Computed values

## CaZn2As2 (space group P-3m1), (0001) in-plane biaxial strain of -3%
PET-OMAD-S (machine-learned potential) results
strain energy: 17.25 meV/atom
direction-averaged in-plane stress σ_ip (positive for tension): -4.797 GPa

## ordered Ge0.125Si0.875 (space group P3m1), (10-10) in-plane biaxial strain of -1.5%
DFT (LDA) results
strain energy: 6.106 meV/atom
direction-averaged in-plane stress σ_ip (positive for tension): -3.210 GPa

## Ba3Sb2O8 (space group R-3m), (0001) in-plane biaxial strain of +2.4%
DFT-r2SCAN results
strain energy: 6.244 meV/atom
direction-averaged in-plane stress σ_ip (positive for tension): 2.281 GPa

## Mg2Cd2Hg2TeS5 (space group C2), +3% axial strain in the [010] direction
DFT-PBEsol results
strain energy: 1.726 meV/atom
uniaxial stress (tension positive): 0.755 GPa

## alpha-cristobalite GeO2 (space group P41212), -1% biaxial strain in the (100) plane
rev-vdW-DF2 results
strain energy: 0.556 meV/atom
direction-averaged in-plane stress σ_ip (positive for tension): -0.699 GPa

## Ga3Al3P2Sb4 (space group P3m1), +1.5% axial strain in the [11-20] direction
PET-OMat-S (machine-learned potential) results
strain energy: 1.332 meV/atom
uniaxial stress (tension positive): 1.093 GPa

## WInO4 (space group P21/c), -1.2% axial strain in the [100] direction
SevenNet-0 (machine-learned potential) results
strain energy: 0.448 meV/atom
uniaxial stress (tension positive): -0.677 GPa

## half-Heusler MnCoTe, -1.5% axial strain in the [111] direction
PET-OMat-S (machine-learned potential) results
strain energy: 1.631 meV/atom
uniaxial stress (tension positive): -2.048 GPa

## InGaPAs (space group R3m), (0001) in-plane biaxial strain of -4.5%
CHGNet 0.3.0 (machine-learned potential) results
strain energy: 16.25 meV/atom
direction-averaged in-plane stress σ_ip (positive for tension): -2.509 GPa

## Ruddlesden-Popper Ba2ZrO4, +1% axial strain in the [100] direction
DFT-r2SCAN results
strain energy: 0.912 meV/atom
uniaxial stress (tension positive): 1.902 GPa

## Fe2GaV (space group Fm-3m), (001) in-plane biaxial strain of -1.5%
DFT-r2SCAN results
remark: doubtful
strain energy: 7.582 meV/atom

## ordered Si0.5Sn0.5 (space group Pmma), (001) in-plane biaxial strain of +3.6%
OFR2 results
strain energy: 21.41 meV/atom
direction-averaged in-plane stress σ_ip (positive for tension): 3.445 GPa

## Nb2Pd (space group I4/mcm), (001) in-plane biaxial strain of -1.6%
MACE-MPA-0 (machine-learned potential) results
strain energy: 9.059 meV/atom
direction-averaged in-plane stress σ_ip (positive for tension): -5.172 GPa

## Ba4PBiO (space group I4mm), strained +1.5% in shear between [100] and [001]
SevenNet-l3i5+D3(BJ) (machine-learned potential) results
strain energy: -1.201 meV/atom
σ_shear: -0.092 GPa

## InGa3Te3Se (space group P3m1), -0.75% biaxial strain in the (0001) plane
DFT (LDA) results
strain energy: 0.988 meV/atom
direction-averaged in-plane stress σ_ip (positive for tension): -0.715 GPa

## L10 NiFe (space group P4/mmm), -1.5% axial strain in the [100] direction
MACE-MPA-0 (machine-learned potential) results
strain energy: 2.156 meV/atom
uniaxial stress (tension positive): -4.128 GPa